| Formula | Space group | System | Theory | Remark | Result | expt. |
|---|---|---|---|---|---|---|
| tungsten cobalt platinum silicide (W2CoPt2Si4) | P3m1 | - | sX-LDA | - | density of states within about 0.2 eV of the Fermi level 0.431 states/eV per atom | - |
| AgCuAu3Sn3 | P3m1 | +3% biaxial strain in the (10-10) plane, other dimensions held | r²SCAN | doubtful | energy relative to the unstrained cell 20.68 meV/atom | - |
| magnesium zirconium nitride (MgZr4N5) | I4/m | - | PET-OMat-S (machine-learned potential) | - | elastic constant C44 138.4 GPa; Poisson's ratio (Hill average) 0.221; longitudinal speed of sound in a polycrystal 8.100 km/s; transverse speed of sound in a polycrystal 4.846 km/s; elastic Debye temperature 700.5 K | - |
| intermetallic CoAg6 | R-3m | - | MACE-MPA-0 (machine-learned potential) | - | bulk modulus 92 GPa | - |
| calcium titanium fluoride (CaTiF5) | C2/c | - | PBEsol | - | shear modulus (Hill average) 30.17 GPa; Young's modulus (Hill average) 79.99 GPa; largest spin moment on one atom 0.730 μB; Poisson's ratio (Hill average) 0.326; longitudinal speed of sound in a polycrystal 6.301 km/s; transverse speed of sound in a polycrystal 3.204 km/s | - |
| calcium nickel oxide (CaNiO2) | P4/mmm | - | r²SCAN | - | refractive index at 193 nm 1.455; extinction coefficient at 193 nm 0.772 | - |
| tin cadmium oxide (Sn2CdO3) | P21/m | - | B3PW91 | doubtful | computed smallest direct gap 1.151 eV | - |
| CdPbPSb | I212121 | cell parameters taken from CdPbAsSb | OFR2 | - | density of states within about 0.2 eV of the Fermi level 0.115 states/eV per atom | - |
| barium gallium silicide (Ba5Ga5Si) | P-6m2 | - | r²SCAN | - | density of states within about 0.4 eV of the Fermi level 0.372 states/eV per atom | - |
| intermetallic Co2PtPd | P4/mmm | -1% uniaxial strain parallel to [001] | LDA | - | density of states within about 0.2 eV of the Fermi level 1.186 states/eV per atom; spin polarisation near the Fermi level -66.62 %; largest spin moment on one atom 1.842 μB; magnetocrystalline anisotropy (positive for an easy axis) 0.427 meV/atom; magnetocrystalline anisotropy per volume (positive for an easy axis) 5.505 MJ/m³; orbital moment of the most magnetic element 0.098 μB | - |
| intermetallic YRu2Cd3 | P6/mmm | - | PET-OMat-S (machine-learned potential) | - | lowest optical phonon at the zone centre (negative if imaginary) -32.94 cm⁻¹ | - |
| barium zirconium oxide (BaZrO3) | P21/m | - | HSE06 | - | density 4.140 g/cm³; mean distance to the nearest neighbour 2.086 Å; lattice constant a 5.961 Å; lattice constant b 5.736 Å; lattice constant c 6.799 Å; β of the conventional cell 107.4 ° | BaZrO3 (cubic, Pm-3m): density = 6.26 g/cm³ (theoretical density) |
| intermetallic HfSn2 | Cmcm | - | PBEsol | doubtful | density of states within about 0.2 eV of the Fermi level 0.369 states/eV per atom | - |
| barium iron hydride (Ba2FeH6) | Fm-3m | - | r²SCAN | - | volume 13.4 Å³ per atom | - |
| Sc6TaO12 | R-3 | - | PBEsol | - | volume 11.3 Å³ per atom | - |
| 6H-SiC | P63mc | +1.5% shear strain between [1-100] and [11-20] | HLE17 | - | computed smallest direct gap 3.951 eV | unstrained SiC (3C, F-43m): smallest direct gap = 6.0 eV (298 K) |